First-principles data

Task: estimate the r²SCAN result for C bound to the B vacancy in TiB2 (P6/mmm, #191) (C with 3 neighboring B, incl. vacancy formation, μ_C from CH4 with H2 released, μ_B from pure B) (remark: not checked against measurements).
Answer: energy of solution ΔE_sol (ZPE not included) 2.85 eV and zero-point-corrected energy of solution ΔE_sol 2.29 eV

Task: estimate the LAK on r2SCAN geometries result for an O atom (bonded to 3 In; 3.84 Å from the defect) at an O vacancy holding two H (charge 0; as two H on metals; the missing O was bonded to 2 In and 1 Zn; nearest metals Zn at 1.9 Å, In at 2.2 Å, In at 2.4 Å, Zn at 3.2 Å and In at 3.4 Å) in amorphous In-Zn oxide (In:Zn = 5:1) (remark: such values missed their lab check; a learned potential made the glass; the structure isn't a minimum in HSE06).
Answer: ¹⁷O QCC (C_Q) 5.10 MHz

Q: What does LAK on r2SCAN geometries give for an H atom (neighbours Zn at 1.80 Å (which has 3 O), In at 1.80 Å (4 O); nearest O at 2.58 and 2.69 Å; H at 2.05 Å) at an O vacancy holding two H (charge 0; as two H on metals; the missing O was bonded to 1 In, 1 Ga and 1 Zn; nearest metals Zn at 1.8 Å, Ga at 2.1 Å, In at 2.6 Å, Ga at 3.1 Å and Ga at 3.2 Å) in amorphous In-Ga-Zn oxide (In:Ga:Zn = 1:2:1) (remark: such values missed their lab check, which had only other elements; a learned potential made the glass)?
A: The C_Q(²H) is 0.072 MHz and the η_Q is 0.18.

Q: What does HSE06 ΔSCF on r2SCAN+rVV10 geometries give for a surface In atom (bonded to 3 P, and to O of the adsorbate; 0.4 Å below the adsorbate-free surface's top heavy atom) beside reacted H2O2 (split into O (on P) and H2O (on In)) on clean InP(110) slab (at a coverage of 0.68/nm²) (remark: its lab check passed, but had no case like this; its calibration, in a metal, may not carry over; other products may be lower)?
A: The binding energy E_b of the indium 3d5/2 level with respect to the vacuum level of the surface without adsorbates (calibrated to one measured line) is 449.16 eV.

Task: estimate the RPBE//r2SCAN+rVV10 result for the reaction O-H* + Ta(NtBu)(NEt2)3 → O-Ta(NtBu)(NEt2)2* + HNEt2 (first ligand exchange) on monoclinic HfO2(001) with a bridging hydroxyl coverage of 7.6 OH/nm² (A = 1.06 nm² per surface cell) (remark: not checked against measurements).
Answer: binding energy before reaction (negative if bound) 1.09 eV, ΔE_rxn from the separated reactants to the separated products 0.54 eV, reaction energy from separated reactants to separated products, best site found 0.42 eV, reaction energy from separated reactants to adsorbed products, before desorption 1.54 eV and desorption energy of the gas-phase product -1.00 eV

Q: What does HSE06 give for a chromium substitutional on hafnium (CrHf) in ordered Hf0.5Zr0.5O2 (Pc, #7) (polar orthorhombic phase, Hf and Zr in alternate (001) planes, charge -1, spin 3/2, about C1 symmetry, nucleus: Zr with 7 O at 2.04 to 2.27 Å, 3.36 Å from the atom with the most spin) (remark: hardly checked against measurements for such a metal; the isotropic part is numerically unsure by about 3 MHz; the isotropic part lacks core polarization)?
A: The smallest-magnitude principal value of the ⁹¹Zr hyperfine tensor is -2.03 MHz, the ⁹¹Zr hyperfine interaction tensor eigenvalue of second-largest magnitude is -2.24 MHz and the ⁹¹Zr principal hyperfine coupling constant of largest magnitude is -3.01 MHz.

Task: estimate the r2SCAN+rVV10 result for the reaction N-TaCl4* + H → N-TaCl3* + HCl (ligand's removal by a hydrogen atom; following N-H* + TaCl5 → N-TaCl4* + HCl; the grafted Ta is bonded to one N of the surface) on θ-TaN(0001), with a full layer of NH in the places of the next N (A = 0.89 nm² per surface cell) (remark: not checked against measurements; a structure isn't fully relaxed; its electronic state is in doubt; other bonds change too).
Answer: reaction energy from separated reactants to adsorbed products, before desorption -3.09 eV and desorption energy of the gas-phase product 0.57 eV

Task: estimate the r2SCAN + one-dimensional multiphonon theory with HSE06 coupling result for an arsenic substitutional on aluminum (AsAl) in wurtzite AlN (P63mc, #186) (spin state with total moment 0 μB for defect charge 0 and 1 μB for defect charge -1) (remark: one charge is never the lowest (negative U); the carrier changes its orbital on the way; from an extrapolated curve; depends on where the coupling is taken; such values missed their lab check badly, and real capture can be far faster).
Answer: direct nonradiative multiphonon electron capture cross section at room temperature, initial charge state 0 6.8e-16 cm²